cyclo[C(C(CH₃)₂)CHCHC(CH₃)CHCH]* + O* → cyclo[C(C(CH₂)(CH₃))CHCHC(CH₃)CHCH]* + OH* on Ru(0001) by r2SCAN+rVV10//rev-vdW-DF2 (remark: the same calculation in rev-vdW-DF2 missed its lab check) => activation barrier from reactants adsorbed at infinite separation 1.56 eV
the reaction CH3CC* + O* → CH2CC* + OH* on Mo(321) by r2SCAN+rVV10//rev-vdW-DF2 (remark: the same calculation in rev-vdW-DF2 missed its lab check) => activation barrier from reactants adsorbed at infinite separation 1.55 eV
cyclo[CCH(O)CH₂CH₂CHCHCH₂CH₂]_ad + O_ad → cyclo[CCH(O)CH₂CH₂CCHCH₂CH₂]_ad + OH_ad on the (111) surface of Ir by r2SCAN+rVV10//rev-vdW-DF2 (remark: the same calculation in rev-vdW-DF2 missed its lab check) => activation barrier from reactants adsorbed at infinite separation 1.56 eV
elementary step TaCl₅(ads) + Al(ads) → TaCl₄(ads) + AlCl(ads) on the Al-terminated (110) surface of Al₃Ta by optB88-vdW//rev-vdW-DF2 (remark: the same calculation in rev-vdW-DF2 missed its lab check; a lower path, on which other bonds change too, may exist) => activation barrier from reactants adsorbed at infinite separation 0.81 eV